We ran DFT-PBEsol on B6Cr3Mo2W (C2) (using the Ta3Mo2WB6 cell parameters) and found that its electronic density of states near the Fermi level (within about 0.4 eV) is 0.786 states/eV per atom.
When AlGaSi4Y4 (C2/m) is calculated with DFT-HSE06, the electronic density of states near the Fermi level (within about 0.4 eV) is 0.381 states/eV per atom, the G_VRH is 58.29 GPa, the Hill-averaged Young's modulus is 143.5 GPa, the frequency of the highest optical mode at Γ in the computed cell is 386.6 cm^-1, the mixing energy relative to Y2AlSi2 and Y2GaSi2 in the Immm structure is 1.866 meV per atom and the Poisson's ratio (Voigt–Reuss–Hill average) is 0.231.
When GePb3Ti4Y4 (I4mm) is calculated with DFT-PBEsol, the electronic density of states near the Fermi level (within about 0.4 eV) is 1.080 states/eV per atom, the spin polarisation near the Fermi level is -4.86 % and the largest on-site spin moment is 0.262 Bohr magnetons.
We ran HSE06+D3(BJ) on Mo3PtS7Te (P3m1) and found that its electronic density of states near the Fermi level (within about 0.4 eV) is 0.190 states/eV per atom, its G_VRH is 42.08 GPa, its Hill-averaged Young's modulus is 103.8 GPa, its elastic stiffness c11 is 193.1 GPa, its elastic stiffness c12 is 68.51 GPa and its elastic stiffness c13 is 17.81 GPa.
When Rh5Sn (Cmmm) is calculated with HISS, the electronic density of states near the Fermi level (within about 0.4 eV) is 0.651 states/eV per atom.
When Sc4As3S (Cmmm) is calculated with r2SCAN+rVV10, the electronic density of states near the Fermi level (within about 0.4 eV) is 0.252 states/eV per atom.
We ran AM05 on Au2CuPd6Zn3 (Cmmm) and found that its electronic density of states near the Fermi level (within about 0.4 eV) is 0.306 states/eV per atom.
When Ge3S6Sb2 (R3m) is calculated with vdW-DF2, the electronic density of states near the Fermi level (within about 0.4 eV) is 0.185 states/eV per atom.
We ran DFT-PBEsol on AlCZr2 (C2/m) and found that its electronic density of states near the Fermi level (within about 0.4 eV) is 0.426 states/eV per atom and its frequency of the highest optical mode at Γ in the computed cell is 595.0 cm^-1.
We ran DFT-r2SCAN on FeLaO9Ru2Sr2 (P-3m1) and found that its electronic density of states near the Fermi level (within about 0.4 eV) is 0.186 states/eV per atom, its spin polarisation near the Fermi level is -97.59 %, its frequency of the highest optical mode at Γ in the computed cell is 718.4 cm^-1 and its largest on-site spin moment is 3.855 Bohr magnetons.
When CdIr9Mg2 (Imm2) is calculated with HSE12, the electronic density of states near the Fermi level (within about 0.4 eV) is 0.337 states/eV per atom and the mixing energy relative to MgIr3 and CdIr3 in the Imm2 structure is -8.311 meV per atom.
We ran DFT-PBEsol on SrCaMg3Ga (R3m) and found that its electronic density of states near the Fermi level (within about 0.4 eV) is 0.647 states/eV per atom, its frequency of the highest optical mode at Γ in the computed cell is 291.6 cm^-1 and its mixing energy relative to Ca2Mg3Ga and Sr2Mg3Ga in the R-3m structure is 2.909 meV per atom.
We ran r2SCAN+rVV10 on 1T-PdSe2 and found that its electronic density of states near the Fermi level (within about 0.4 eV) is 0.371 states/eV per atom.
When ZrZn5 (P2/m) is calculated with DFT-HSE06, the electronic density of states near the Fermi level (within about 0.4 eV) is 0.323 states/eV per atom.
We ran WC on AgMgTi4Zr6 (I4/mmm) and found that its electronic density of states near the Fermi level (within about 0.4 eV) is 1.190 states/eV per atom.
We ran PBEsol+SOC on Ir3Nd2Pt (R-3m) and found that its electronic density of states near the Fermi level (within about 0.4 eV) is 2.390 states/eV per atom, its largest on-site spin moment is 2.961 Bohr magnetons, its maximum magnitude of the site-projected orbital moment is 2.172 Bohr magnetons and its mixing energy relative to NdPt2 and NdIr2 in the Fd-3m structure is 8.715 meV per atom.